Crystal, Case, Functional, Remark, "Segregation energy E_seg (zero: solute substituting in bulk CoSi, negative: bound) [eV]"
Si in place of Co at the CoSi(001) (B20)/Ru(0001) coincidence interface, "substituting on the most compressed Co site, one antisite atom per 0.96 nm², matched at 5:15 surface cells, rotated by 11.6°, Ru strained by 2.5% and -1.4%", r2SCAN, "not checked against measurements; an idealized interface, with no sites tried inside the Ru; r2SCAN probably overstates its magnetism; the host has moments that may be an artifact; the interface was relaxed in a higher electronic state", -0.44
Cu replacing Si at the coincidence heterointerface of CoSi(001) in the B20 structure and the Ti-terminated (111) face of TiN, "substituting on the most open Si site, one solute atom per 1.15 nm², matched at 6:15 surface cells, rotated by 0°, TiN strained by 1.5% and -2.4%", r2SCAN, "not checked against measurements; an idealized interface, with no sites tried inside the TiN; r2SCAN probably overstates its magnetism; the host has moments that may be an artifact; the interface was relaxed in a higher electronic state", -0.71